DFT results

BEEF-vdW predicts that Zr substituting for Hf in HfCo4Al3 (P4/mmm) (1 in 4) has a density of states within about 0.4 eV of the Fermi level of 0.521 states/eV per atom, a spin polarisation near the Fermi level of 26.02 %, a net spin moment of the cell of 4.598 μB and a largest spin moment on one atom of 0.353 μB. DFT (PBEsol) predicts that barium replacing magnesium in Rh₂Mg (Fd3̄m) (sublattice concentration 1/8) has a density of states within about 0.4 eV of the Fermi level of 0.970 states/eV per atom. hybrid DFT (HSE06) predicts that zinc replacing aluminum (site 9 of 9) in Al₉CuAgPt (P4mm) (sublattice concentration 1/36) has a density of states within about 0.4 eV of the Fermi level of 0.258 states/eV per atom. DFT (PBEsol) predicts that a neutral Nb vacancy (next to 4 S and 2 Se) in NbMoS2Se2 (Imm2) (24-atom cell) has a density of states within about 0.4 eV of the Fermi level of 0.287 states/eV per atom. BEEF-vdW predicts that gallium replacing silicon (site 2 of 2) in MoSi₃C₄ (Pmm2) (dopant: Ga, 16.7%) has a density of states within about 0.4 eV of the Fermi level of 0.359 states/eV per atom. hybrid DFT (HSE06) gives gold replacing iridium in Ir₃Zr₅ (P6₃/mcm) (dopant: Au, 16.7%) a density of states within about 0.4 eV of the Fermi level of 0.696 states/eV per atom. HSE03 predicts that aluminum replacing zinc in ZnCuAgY₃Mg₃ (P3) (sublattice concentration 1/6) has a density of states within about 0.4 eV of the Fermi level of 0.718 states/eV per atom. DFT (r2SCAN) predicts that Rh₄TiCa₂As₃ (P4̄m2) has a density of states within about 0.4 eV of the Fermi level of 0.570 states/eV per atom. DFT-LDA gives zinc replacing gallium in SnGaCo (F4̄3m) (sublattice concentration 1/8) a density of states within about 0.4 eV of the Fermi level of 0.713 states/eV per atom. BLYP predicts that Cr₄ZnCuS₈ (I4̄m2) has a density of states within about 0.4 eV of the Fermi level of 0.313 states/eV per atom, a spin polarisation near the Fermi level of 87.17 % and a largest spin moment on one atom of 2.834 μB. r²SCAN+SOC gives Hf substituting for V (site 2 of 2) in V2WMoSi8 (P2/m) (1 in 4) a density of states within about 0.4 eV of the Fermi level of 0.285 states/eV per atom. r²SCAN+SOC gives lutetium replacing scandium in Pd₃Sc₃Mg₂ (P6₃/mcm) (sublattice concentration 1/12) a density of states within about 0.4 eV of the Fermi level of 0.708 states/eV per atom. DFT (r2SCAN) gives zirconium replacing hafnium in Hf₂Be₁₇ (R3̄m) (sublattice concentration 1/4) a density of states within about 0.4 eV of the Fermi level of 0.150 states/eV per atom. hybrid DFT (HSE06) predicts that Si substituting for C (site 2 of 2) in Ti8C3N4 (C2/m) (1 in 6) has a density of states within about 0.4 eV of the Fermi level of 0.258 states/eV per atom. OFR2 predicts that Pd substituting for Au (site 1 of 5) in Au5In9Sn (Cm) (1 in 15) has a density of states within about 0.4 eV of the Fermi level of 0.343 states/eV per atom. DFT (r2SCAN) gives MnCu₃La₂Ge₄ (C222) a density of states within about 0.4 eV of the Fermi level of 0.296 states/eV per atom, a spin polarisation near the Fermi level of 14.91 % and a largest spin moment on one atom of 3.956 μB.